First-principles data

C diffusion along the symmetrical [11̄0] tilt boundary (Σ = 3, (111) boundary plane) in face-centred cubic Cu by RPBE (remark: the same calculation in r2SCAN missed its lab check) → C interstitial migration barrier along [11̄0] 0.90 eV, C interstitial migration barrier along [112̄] 0.90 eV
Si dangling bond with three N back-bonds plus an added O atom near the interface between Si₃N₄ and the polar faces of Al₀.₂₅Ga₀.₇₅N, Al₀.₂₅Ga₀.₇₅N(0001̄)/a-Si₃N₄, N face, interface 2, distance 1.0 Å into a-Si₃N₄ by hybrid DFT (HSE06) (remark: one site in one model; the site was built around H, so may be tight; a lower structure may be missing; the passivant also bonds to other atoms; its rebonding leaves an atom further out short of a bond; not checked against measurements) → energy gain on capture of a free O atom (positive if bound) without change of the charge state +1 5.30 eV, energy cost of removing the bound O as a free atom with the Fermi energy at the valence band edge Ev of Al₀.₂₅Ga₀.₇₅N 5.30 eV, energy gain on capture of a neutral O atom from vacuum (Fermi level at the centre of the Al₀.₂₅Ga₀.₇₅N gap, positive if exothermic) 5.30 eV
water attack facilitated by H₂SO₄(aq) on the SiN_x model cluster Si(OH)₃-NH₂ with rupture of the Si–N bond, explicit solvation by 3 extra waters, 1 molar etchant in preassociated form, associative channel by r²SCAN-D4/SMD//B3LYP-D4 (remark: this method missed its lab check) → Gibbs free energy of the reactant complex relative to the separated reactants at 25 °C -30.2 kJ/mol
AlCl₃* → AlCl₂* + Cl* on Al-terminated Al₃Ti(110) with 17.1 Al/nm² preadsorbed, 1.4 nm² of surface per periodic cell by rev-vdW-DF2 (remark: this method missed its lab check on clean surfaces' barriers; the surface itself rearranges) → forward activation barrier from the adsorbed reactant 0.14 eV
amorphous GaZnO_x (Ga/Zn = 1/1), Ga atom (bonded to 4 O at 1.82 to 1.89 Å) (the lower in coupling of 2 such), undefected host, quenched structure no. 7 by LAK on r²SCAN geometries (remark: such values missed their lab check; a learned potential made the glass) → nuclear quadrupole coupling constant C_Q of ⁷¹Ga -19.1 MHz
wurtzite BeO alloyed with Zn at 8.33% of the cation sites, stress-free, single Be₄₄Zn₄O₄₈ special quasirandom structure, lowest-barrier path found without constraints for polarization reversal in 48 formula units by HSE06 on r²SCAN+rVV10 geometries → calculated band gap (at the transition state) 7.66 eV
B and Gd co-doped wurtzite AlN (4.17% and 4.17% of cation sites, respectively), stress-free, single Al₄₄B₂Gd₂N₄₈ special quasirandom structure, lowest-barrier path found without constraints for polarization reversal in 48 formula units by r²SCAN+rVV10 (remark: not checked against measurements) → polarization switching barrier 76.0 meV per formula unit
monoclinic ZrO2 (P21/c), Sc on Zr's site next to Ta on Zr's site, charge 0, atom: Sc with 7 O at 2.06 to 2.39 Å, part of the defect by PBEsol ΔSCF on r²SCAN geometries (remark: such values missed their lab check, which had only other elements) → Sc 2p binding energy minus that of scandium substituting for zirconium in charge state -1 0.24 eV
amorphous InZnO_x (In/Zn = 5/1), O atom (bonded to 3 In; 3.50 Å from the defect) at an O vacancy holding one H (charge +1; as H on metal; the missing O was bonded to 3 In; nearest metals In at 2.1 Å, In at 2.3 Å, In at 2.4 Å, Zn at 3.1 Å and In at 3.8 Å) by DFT (r2SCAN) (remark: such values missed their lab check; a learned potential made the glass) → ¹⁷O quadrupole coupling C_Q (eQV_zz/h) 2.99 MHz, η (EFG) 0.83
SiO₂(101) surface in the α-cristobalite phase with a silanol number of 4.9 OH/nm² (single silanols), etch step (*NH)Si(CH3)3 + HF(g) + H2O(g) → *NH2 + H2O(g) + SiF(CH3)3(g) (HF breaking the last Si-N back bond, with H2O as the proton's relay), computational cell spanning 1.63 nm² in the surface plane by r²SCAN+rVV10 → N–H distance of the newly created bond at the product geometry 1.01 Å
Langmuir–Hinshelwood step (CH₃)₂NNH₂* + O* → CH₃N(CH₂)NH₂* + OH* on the (110) surface of Mo precovered with 10.7 O per nm², 1.12 nm² of surface per periodic cell by rev-vdW-DF2 (remark: the layer has a lower arrangement that the search missed; the layer rearranges into a higher form than its reference, and a lower one may exist) → r(C···H) of the scissile bond in the transition structure 1.53 Å, transition-state H–O distance for the bond being formed 1.11 Å, rigid-slab imaginary frequency at the first-order saddle point, given as a positive number 953 cm^-1, Bader charge on the adsorbate in the transition state (net) -0.83 e, ZPE correction to the forward barrier -0.16 eV
HfO₂(1̄11) (monoclinic, clean surface), one impact of a neutral 25 eV Xe atom, normal impact, aimed 0.1 Å from the top Hf atom, perpendicular distances of the path 1.69 Å to O level with the top and 0.10 Å to Hf 0.9 Å below the top, slab temperature 0 K by r²SCAN molecular dynamics (remark: not checked against measurements; one trajectory, not a mean) → number of slab bonds that remain broken 0.00